First-principles data

WC run on K3TeH [Pm-3m] finished: calculated band gap = 2.95 eV
r2SCAN+SOC run on AgLaPt [P4/nmm] finished: formation energy = -0.83 eV per atom
r2SCAN meta-GGA run on dicobalt silicide (Co2Si) [Fm-3m] finished: lattice constant a = 5.226 Å, density = 6.792 g/cm³, mean distance to the nearest neighbour = 2.263 Å, shortest distance from Si to its first shell of neighbours = 2.263 Å, longest distance from Si to its first shell of neighbours = 2.263 Å [measured: Co2Si (C37, Pnma): density = 7.28 g/cm³]
DFT-LDA run on VMoIrAu [Pmmm] finished: volume = 14.3 Å³ per atom
DFT (PBEsol) run on Mg2LiAg [Fm-3m], lattice parameters set to Mg2PtAg values finished: electron-phonon coupling constant λ = 0.216, electrons' mean free path at 300 K = 24.27 nm
r2SCAN meta-GGA run on ordered ScSi0.5Ge0.5 [Amm2], [010], [001] shear strain component = +1.12% finished: mean distance to the nearest neighbour = 2.639 Å, shortest distance from Ge to its first shell of neighbours = 2.514 Å, longest distance from Ge to its first shell of neighbours = 2.999 Å
r2SCAN meta-GGA run on SnGeSi [P3m1], +2% biaxial strain in the (0001) plane, other dimensions held finished: density of states within about 0.2 eV of the Fermi level = 0.035 states/eV per atom, energy relative to the unstrained cell = 9.851 meV/atom, mean in-plane stress, positive in tension = 2.923 GPa
DFT (PBEsol) run on NaHfS2 [R-3m] finished: lowest optical phonon at the zone centre (negative if imaginary) = 138.1 cm⁻¹